Simulation summary

Q: What does r²SCANh give for Cs2RbHf3Ge3SbO16 (Pc, No. 7)?
A: The computed band gap is 5.21 eV.

Task: estimate the r²SCAN result for Ba2Bi3 (I-43d, No. 220).
Answer: E_form -0.72 eV per atom

Task: estimate the r²SCAN result for Cu3TiTa3O11 (C2, No. 5).
Answer: B_0 203 GPa

Task: estimate the r²SCAN+D4 result for the (0001) surface plane of Pt2Te3 (R-3m, No. 166).
Answer: E_surf 0.22 J/m2